Computed values

| formula | symmetry | system | functional | remark | result | measured |
|---|---|---|---|---|---|---|
| Bi2O3 | R-3c | on the lattice of Tl2O3 | DFT (PBE) | without LO-TO splitting | ω_max(Γ) 541 cm^-1 | - |
| SbB2N3 | P6_3/mcm, #193 | - | rev-vdW-DF2 | - | second-order elastic constant C13 -8.37 GPa; second-order elastic constant C33 134.4 GPa; second-order elastic constant C44 18.37 GPa | - |
| HfZrSnGeO8 | Pm | -1.5% uniaxial strain along [001] | HSE06@PBE | - | calculated E_g (direct) 3.894 eV | - |
| In2AlGaAs4 | P3m1, #156 | under 6 GPa pressure | DFT (PBEsol) | - | volume 23.5 Å^3/atom | - |
| CdZnCl4 | - | sheet, +1% biaxial strain in its plane | PW91 | - | valence band maximum below the vacuum level 7.96 eV | - |
| SnO2 | C222_1, #20 | - | DFT (PBEsol) | doubtful: it includes the strain energy of another functional's geometry | formation energy from the elements -1.32 eV atom⁻¹ | SnO2 (rutile, P42/mnm): formation enthalpy = -138.8 kcal/mol |
| SrPbZr2O6 | P4/mmm | - | HSEsol | - | calculated bandgap energy 4.36 eV | - |
| CdTi2SnO6 | R3, #146 | - | HSE06 hybrid DFT | - | calculated bandgap energy 2.38 eV | - |